We ran LAK on hexagonal YScH6O6 (space group P-6, hexagonal) and found that its volume is 8.2 Å³ per atom.
We ran HSE06@PBE on orthorhombic HfSiO4 (space group Cmmm, orthorhombic) and found that its calculated smallest direct gap is 3.708 eV.
We ran GGA-PBE on ZrTi2Mo2N5 (space group C2/m) (-2% biaxial strain in the (001) plane) and found that its longest distance from Mo to its first shell of neighbours is 2.328 Å and its strain normal to the (001) plane is 1.478 %.
When tetragonal NiSi2 (space group I4/mmm, tetragonal) is calculated with GFN1-xTB (tight binding) (remark: doubtful: it relaxed to a cell whose proportions differ from the given one's by over 8%), the energy relative to the fluorite structure is 160.7 meV/atom.
We ran GGA-PBEsol on triclinic MgSnS3 (space group P1, triclinic) (fixed MgTiS3 cell) and found that its calculated smallest direct gap is 1.105 eV.
We ran GGA-PBE on monoclinic Y4As3F3 (space group P2/m, monoclinic) and found that its lowest optical phonon at the zone centre (negative if imaginary) is 31.19 cm⁻¹.
When monoclinic Ge5STe4 (space group Cm, monoclinic) (biaxial ε∥ = +1.2%, (001) plane) is calculated with PET-OMAD-S (machine-learned potential), the volume is 25.3 Å³ per atom.
We ran EAM (force field) on L10-ordered FePd (at a pressure of 10 GPa) and found that its volume is 12.7 Å³ per atom.